First-principles data

* BN [Fmm2], sheet, 1 layer: PBE (remark: doubtful: it includes the strain energy of another functional's geometry) formation energy -1.28 eV/atom